First-principles data

| Formula | Symmetry | Case | Theory | Remark | Result |
|---|---|---|---|---|---|
| Al(N(CH3)2)I2 adsorbed on Al/Cu-terminated η2-CuAl(001) (axes b < c < a) | - | - | detailed balance with unit sticking on optB88-vdW//rev-vdW-DF2 | the same calculation in rev-vdW-DF2 missed its lab check on binding energies | log10 k$_{des}$(200 °C) in s⁻¹ -11.3; log10 k$_{des}$(300 °C) in s⁻¹ -6.1; log10 k$_{des}$(400 °C) in s⁻¹ -2.5 |
| α-cristobalite SiO2(101) with 4.9 single silanols per nm² | - | N atom (in CH6AlN2; bonded to 2 H and N, and to Si of the surface) of the adsorbed product of the step O-AlMe2* + N2H4 → O-AlMe(NHNH2)* + CH4 (earlier: AlMe3 monomer binds at O-H and loses Me as CH4), coverage 0.61 per nm² | PBEsol ΔSCF on r2SCAN+rVV10 geometries | not checked against measurements; the product may have lower forms | N 1s binding energy minus that of N bonded to 2 H and N in gaseous N$_2$H$_4$ 1.14 eV |
| gaseous GaMe2(hmds) | - | name: (bis(trimethylsilyl)amido)dimethylgallium | binary-encounter-Bethe (BEB) theory on Hartree-Fock orbitals with an ωB97M-V threshold | not checked against measurements | Maxwellian electron-impact ionization rate coefficient at T$_e$ = 2 eV 7e-16 m³/s; Maxwellian electron-impact ionization rate coefficient at T$_e$ = 3 eV 5.8e-15 m³/s; Maxwellian electron-impact ionization rate coefficient at T$_e$ = 5 eV 4.1e-14 m³/s; Maxwellian electron-impact ionization rate coefficient at T$_e$ = 10 eV 2.2e-13 m³/s |
| clean (001)-oriented C54 TiSi$_2$ surface | - | surface Ti atom (bonded to 8 Si, and to F of the adsorbate; 0.2 Å above the adsorbate-free surface's top heavy atom) beside reacted CF (split into C (on Si and Ti) and F (on Ti)), θ = 0.64 nm⁻² | RPBE ΔSCF on r2SCAN+rVV10 geometries | its lab check passed, but had no case like this; the thin slab distorts; the surface is metastable, as it has a lower form; its calibration, in a metal, may not carry over; other products may be lower | Ti 2p3/2 BE (vs. E$_F$, one-point calibration to experiment) 454.46 eV |
| monoclinic hafnium(IV) oxide | P2$_1$/c, no. 14 | $\mathrm{Y_{Hf}}$-$\mathrm{H_{i}}$ pair, charge -1, spin 1/2, about C1 symmetry, nucleus: Hf with 7 O at 2.04 to 2.26 Å, 5.64 Å from the atom with the most spin | HSE06 hybrid DFT | this charge is never the stable one | net unpaired spin inside the atomic Voronoi polyhedron 0.009 electrons; d-projected spin magnetization within the atom's PAW sphere 0.008 electrons |
| rutile titanium(IV) oxide | - | $\mathrm{Ir_{Ti}}$ defect, N↑ − N↓ equivalent to 3 μB at q = +2 and 2 μB at q = +1 | HISS | depends on the cell's size; the host also self-traps holes; such barriers missed their lab check, and real ones can be far lower | classical barrier to hole trapping by the defect in charge state +1, from configuration-coordinate curves 0.04 eV; Marcus hole-capture barrier, q = +1 0.03 eV |
| hydroxylated m-ZrO$_2$($\bar{1}$11) slab with 4.5 bridge-bonded OH per nm² of surface | - | surface Zr atom (bonded to 6 O, and to O of the adsorbate; 1.2 Å below the adsorbate-free surface's top heavy atom) beside adsorbed atomic O, θ = 0.75 nm⁻² | r2SCAN ΔSCF on r2SCAN+rVV10 geometries | its lab check passed, but had no case like this; its calibration, in a metal, may not carry over; a bond of the surface opens; less sure for a transition metal in a compound | E$_B$(Zr 3d5/2) (adsorbate-free surface E$_{vac}$ = 0, calibrated to one experimental line) 186.61 eV |
| single Y impurity atom in glassy SiOₓ with x = 1.5 | - | net charge +1, Fermi energy at midgap, cell average over ground-state sites | r2SCAN meta-GGA | not checked against measurements; the glass is a bond-switching model; the glass settled further in some cells | E$_{sol}$ (ref. bulk Y) -0.15 eV; E$_{sol}$ (ref. free Y atom) -4.26 eV |
| hexagonal zinc monoxide | P6$_3$mc, no. 186 | substitutional As on the O site at a perfect basal ⟨a⟩ screw dislocation, Burgers vector 1/3⟨11-20⟩, line along ⟨11-20⟩, core structure: shuffle set, in the middle of a six-membered ring, one defect per 12.9 Å of line | r2SCAN meta-GGA | this method missed its lab check in Si; the core shifts or is rebuilt, so it depends on the defects' spacing | binding energy to the dislocation (positive = attractive) for a mid-gap Fermi level, charge state +3 at the core and +1 in the bulk 1.96 eV; defect–dislocation interaction energy at defect charge q = +3, with attraction counted as positive 2.90 eV; defect–dislocation interaction energy at defect charge q = +2, with attraction counted as positive 2.27 eV; defect–dislocation interaction energy at defect charge q = +1, with attraction counted as positive 1.84 eV; defect–dislocation interaction energy at defect charge q = 0, with attraction counted as positive 1.16 eV; defect–dislocation interaction energy at defect charge q = -1, with attraction counted as positive 1.02 eV |
| cubic gallium monophosphide | F$\bar{4}$3m, no. 216 | Ga-site Zn impurity at the Lomer edge dislocation with P core, Burgers vector 1/2⟨110⟩, line along ⟨110⟩, glide plane (001), core structure: 5/7 ring, one defect per 15.4 Å of line | HSE06 on r2SCAN geometries | the same calculation in r2SCAN missed its lab check in Si; includes the potential of a charged line, which depends on the cell; the crystal between the cell's cores is strongly sheared | E$_b$ to the dislocation (E$_b$ > 0 attractive), E$_F$ − E$_{VBM}$ = 0.37 eV 0.84 eV; E$_b$ to the dislocation (E$_b$ > 0 attractive), E$_F$ − E$_{VBM}$ = 1.59 eV 0.84 eV |
| Al(N(CH$_3$)$_2$)3 + Br → Al(CH$_3$NCH$_2$)(N(CH$_3$)$_2$)2 + HBr (gas-phase abstraction) | - | - | ωB97M-V//ωB97X-D3(BJ) | - | enthalpy change of the reaction at 298 K 18.7 kJ mol⁻¹; molar Gibbs energy change on reaction at 100 °C and a pressure of 1 bar 1.3 kJ mol⁻¹; molar Gibbs energy change on reaction at 200 °C and a pressure of 1 bar -3.7 kJ mol⁻¹; molar Gibbs energy change on reaction at 300 °C and a pressure of 1 bar -8.9 kJ mol⁻¹; molar Gibbs energy change on reaction at 400 °C and a pressure of 1 bar -14.2 kJ mol⁻¹ |
| hexagonal gallium mononitride | - | $\mathrm{F_{N}}$-$\mathrm{Li_{Ga}}$ pair, charge 0, Cs symmetry, local vibrational mode: the 3rd highest of 6, mostly of atoms other than the defect's Li and F, in a phonon gap | HSE06 at r2SCAN's lattice | its lab check passed, but had no case like this | harmonic frequency calculated in the 72-atom host supercell with one k-point 499 cm⁻¹ |
| hydroxyl-terminated hexagonal La$_2$O$_3$(0001) with a surface OH density of 10.0 nm⁻² | - | Hf atom (in C7H11HfN; bonded to N and 5 C, and to 2 O of the surface) of the adsorbed product of the step O-H* + O-Hf(C5H5)(NMe2)2* → (O)2Hf(C5H5)(NMe2)* + HNMe2 (earlier: HfCp(NMe2)3 binds at O-H and loses NMe2 as HNMe2), θ = 0.83 nm⁻² | r2SCAN ΔSCF on r2SCAN+rVV10 geometries | its lab check passed, but had no case like this; one of several forms of this termination; the surface is metastable, as it has a lower form; its calibration, in a metal, may not carry over; the product may have lower forms; a little less sure, as it converged slowly; less sure for a transition metal in a compound | E$_B$(Hf 4f7/2) (adsorbate-free surface E$_{vac}$ = 0, calibrated to one experimental line) 19.24 eV |
| amorphous Ta2O5 with 4.7 OH per nm² | - | Al atom (in C4H10Al; bonded to 2 C, and to 2 O of the surface) of the adsorbed product of the step O-H* + AlEt3 → O-AlEt2* + C2H6, coverage 0.79 per nm² | r2SCAN on r2SCAN+rVV10 geometries | one small patch, and a learned potential made the glass; the surface is metastable, as it has a lower form; the product may have lower forms | atoms-in-molecules (AIM) charge on Al in the ground state 2.36 e; q$_{Bader}$(Al) with the core hole (hole charge included) 2.56 e; increase in the adsorbate's Bader electron population with the core hole (an overestimate of the charge transfer) 0.25 |
| amorphous In-Ga-O with In:Ga = 1:5 | - | Ga atom (bonded to 4 O; 2.89 Å from the defect) at interstitial H (charge -1; as a hydroxyl; nearest metals Ga at 2.4 Å, In at 2.6 Å, Ga at 2.7 Å, Ga at 2.9 Å and Ga at 2.9 Å) | r2SCAN meta-GGA | not checked against measurements; a learned potential made the glass; metals trap two of the electrons, and in HSE06 such forms are almost never as stable as charge +1; without the cell's charged background, about 0.2 eV higher per unit of positive charge; with the core hole its sign may differ | initial-state Ga 1s core-level binding energy shift relative to the Ga average in the defect-free film 0.02 eV; initial-state chemical shift of the Ga 1s XPS binding energy from the same atom's defect-free value 0.24 eV |
| AlN(10$\bar{1}$0) slab with each top Al terminated by a single NH$_2$ and each top N by a single H | - | N atom (in CH6AlN2; bonded to H, N and Al; accepting 2 H bonds from N, donating an H bond to N) of the adsorbed product of the step N-AlMe2* + N2H4 → N-AlMe(NHNH2)* + CH4 (earlier: AlMe3 monomer binds at N-H and loses Me as CH4), θ = 1.08 nm⁻² | HSE06 ΔSCF on r2SCAN+rVV10 geometries | not checked against measurements; the product may have lower forms | N 1s binding energy minus that of N bonded to 2 H and N in gaseous N$_2$H$_4$ -3.65 eV |
| hexagonal vanadium disilicide | P6$_2$22, no. 180 | $\mathrm{He_{i}}$ diffusion, in the (001) plane, where transport is slowest | r2SCAN+rVV10 + harmonic transition-state theory on rescaled r2SCAN geometries and vibrations | not checked against measurements; rough, as the barrier is comparable to kT; most of the impurity would be trapped at vacancies, so a measured diffusivity would be lower; reaching this path from the most stable site may cost more | log₁₀ D (D in m²/s) at 100 °C -11.7; log₁₀ D (D in m²/s) at 400 °C -9.6; log₁₀ D (D in m²/s) at 800 °C -8.7; activation energy for diffusion from the Arrhenius slope at 400 °C 0.33 eV; log10 of the diffusion pre-exponential factor D$_0$ (m²/s) at 400 °C -7.1 |
| copper | Fm$\bar{3}$m, no. 225 | ordered alloy with Sb substituting for 1 of 16 Cu atoms, Cu$_{15}$Sb, neutral, Im-3m symmetry | r2SCAN meta-GGA | good to about 1 Å³ | ΔV per Sb atom vs. the undoped host 11.5 Å3 |
| clean MgO(100) | - | one impact of a neutral 15 eV Ar atom, incident along the normal, aimed at a point 0.1 Å from the highest Mg atom, on a line that passes 0.10 Å from Mg at the top and 0.09 Å from O 2.1 Å below the top, slab at 0 K, at the moment of the greatest force on the projectile | RPBE on r2SCAN geometries | not checked against measurements; one trajectory, not a mean | relative potential energy (reference: substrate at rest, projectile far from the surface) 8.07 eV |
| β-trisilicon tetranitride | - | $\mathrm{S_{N}}$ defect, isotropic average, 1 × 10²⁰ cm⁻³ defects of charge -1 at the N(2c) site on the C$_3$ axis, excluding scattering by free carriers | HSE06 (partly with r2SCAN force constants) + T-matrix and Boltzmann transport | the same calculation in r2SCAN missed its lab check on dopants that give free carriers; the defect's scattering is probably a little low; this method makes the pure crystal's conductivity far too high | κ$_L$ at 200 K 153 W/(m K); κ$_L$ at 400 K 78.2 W/(m K); κ$_L$ at 600 K 54.5 W/(m K) |
| the aqueous cleavage of the Si-Ge bond of Si(GeH3)(OH)2-GeH3 (a cluster model of SiGe) by OH⁻ | - | 1 further explicit water, etchant at 1 mol/L, associative path | PBE0-D3(BJ)/SMD//B3LYP-D4 | this method missed its lab check; with so few waters the separated reactants lie too high, so the etchant seems too reactive | Gibbs free energy change from the separated reactants to the product complex at 25 °C -105.4 kJ mol⁻¹ |
| aqueous cleavage of the Si-N bond of Si(OSi(OH)3)(OH)2-NHSiH3 (a cluster model of nitride with silica on it) by HF2⁻ with NH4⁺ | - | 3 additional explicit water molecules, 1 M preassociated etchant, associative pathway | ωB97M-V/SMD//B3LYP-D4 | this method missed its lab check; the change with temperature is unreliable; ωB97M-V's Si-N barriers are far below those from measured etch rates | ΔG‡(80 °C, largest rise from reactants or any earlier minimum) 56.3 kJ mol⁻¹; per-bond log10 TST rate (rate in s⁻¹) for 1 M preassociated etchant at T = 80 °C 4.5 |
| HfZrO4 | Pc | F on O's site next to Y on Zr's site, polar orthorhombic phase, Hf and Zr in alternate (001) planes, charge +1, spin 1/2, on the O site with 1 Hf and 2 Zr at a mean 2.11 Å, about C1 symmetry, nucleus: Y with 1 F at 2.20 Å and 6 O at 2.20 to 2.37 Å, part of the defect, 2.37 Å from the atom with the most spin | HSE06 hybrid DFT | a lower, rearranged state exists | net unpaired spin inside the atomic Voronoi polyhedron -0.002 electrons; d-projected spin magnetization within the atom's PAW sphere -0.003 electrons |
| dissociative electron attachment to gas-phase SbH$_2$(NiPr$_2$) forming NiPr$_2$⁻ and SbH$_2$ | - | - | ωB97M-V//ωB97X-D3(BJ) | not checked against measurements | thermochemical threshold at 0 K 1.22 eV |